DFT results

Task: estimate the DFT-HSE06 result for AlMnSi in No. 129.
Answer: density of states within about 0.4 eV of the Fermi level 0.306 states/eV per atom, spin polarisation near the Fermi level -35.76 % and largest spin moment on one atom 3.593 μB

Q: What does PBEsol+SOC give for In₃Co₄Ge in No. 47?
A: The density of states within about 0.4 eV of the Fermi level is 0.713 states/eV per atom, the largest spin moment on one atom is 0.758 μB and the largest orbital moment on one atom, in size is 0.058 μB.

Task: estimate the DFT-HSE06 result for Pd2AgGa in P4/mmm.
Answer: density of states within about 0.4 eV of the Fermi level 0.227 states/eV per atom and highest zone-centre vibration of the computed cell 219.0 cm⁻¹

Task: estimate the BEEF-vdW result for InAlZnSc₃ in No. 139.
Answer: density of states within about 0.4 eV of the Fermi level 0.669 states/eV per atom and highest zone-centre vibration of the computed cell 277.8 cm⁻¹

Q: What does HSEsol give for BaPtSn in P-6m2?
A: The density of states within about 0.4 eV of the Fermi level is 0.666 states/eV per atom.

Task: estimate the HISS result for TaMoCoPt in P-1.
Answer: density of states within about 0.4 eV of the Fermi level 0.356 states/eV per atom

Q: What does BLYP give for MgGeSe₃ in No. 148?
A: The density of states within about 0.4 eV of the Fermi level is 0.369 states/eV per atom.

Task: estimate the HISS result for Ga₄Ta₃HfSb₄ in No. 107.
Answer: density of states within about 0.4 eV of the Fermi level 0.373 states/eV per atom